{"compound": "orthorhombic MoCrAl2B2", "space_group": "Amm2", "system": "(001) surface plane, spin-unpolarized", "method": "r²SCAN", "surface formation energy [J m⁻²]": 1.82}